First-principles data

Cs5F4Cl in C2/m, +2.25% shear strain between [100] and [010]
functional: DFT-r2SCAN
lowest zone-center optical phonon frequency (negative if imaginary): 33.60 cm⁻¹
average high-frequency dielectric constant: 2.309
orientationally averaged refractive index in the long-wavelength limit: 1.520

L12 FePd$_{3}$, under biaxial strain of +4.5% in the (110) plane, other dimensions fixed
functional: DFT-r2SCAN
lowest zone-center optical phonon frequency (negative if imaginary): 85.09 cm⁻¹

AsNS2F6 in C2/m
functional: rVV10
lowest zone-center optical phonon frequency (negative if imaginary): 53.62 cm⁻¹

Cs$_{2}$HfF$_{6}$ in Fm-3m
functional: PET-MAD-S 1.6 (machine-learned potential)
lowest zone-center optical phonon frequency (negative if imaginary): 28.37 cm⁻¹